Calculated properties

crystal & case & functional & remark & minimum Si-Ti distance from the solute [Å] & minimum Si-Al distance from the solute [Å] & V$_{Voronoi}$ of the Si solute [Å³] \\
\hline
Si replacing Sc at the coincidence interface between Al$_3$Sc(111) and Ti(0001) & energetically most stable site, one solute per 0.87 nm², matched 1:4 in surface cells, 0° rotated, Ti at -1.6% and -1.6% strain & DFT-r2SCAN & an idealized interface, with no sites tried inside the Ti & 2.66 & 2.83 & 16.0 \\